CaAlTaO5 in C2/c, Hg substituting for Al, 1 in 4
functional: PBEsol
net spin moment of the cell: 0.999 μB
largest spin moment on one atom: 0.200 μB

orthorhombic vanadium niobium tantalum oxide VNb₂TaO₈ in No. 44, (010) surface plane, d_slab = 3.4 Å
functional: r²SCAN
remark: not the ground state
surface energy: 1.01 J/m2

monoclinic Pb₄S₂SeTe in No. 12, (100) surface plane, d_slab = 21.1 Å
functional: r²SCAN
electron affinity: 4.31 eV

monoclinic TiCu₉ intermetallic in No. 12
functional: SG4
calculated band gap: 0.00 eV

monoclinic Ta₄Nb₄Cr₁₂CoNi₃ in No. 12
functional: PBEsol
volume: 13.2 Å³/atom

cubic FeCo₂Ga intermetallic in No. 225
functional: r²SCAN
density of states within about 0.4 eV of the Fermi level: 0.420 states/eV per atom
spin polarisation near the Fermi level: -12.01 %
largest spin moment on one atom: 2.899 μB

orthorhombic ScZnSn intermetallic in No. 62
functional: LDA
remark: doubtful: it includes the strain energy of another functional's geometry
energy of formation: -0.46 eV/atom

hexagonal TiMoCN in No. 186, neutral N vacancy (VN), periodic cell with 32 atoms
functional: r²SCAN+D3(BJ)-ATM
density of states within about 0.4 eV of the Fermi level: 0.371 states/eV per atom
spin polarisation near the Fermi level: 10.00 %
net spin moment of the cell: 8.237 μB
largest spin moment on one atom: 0.523 μB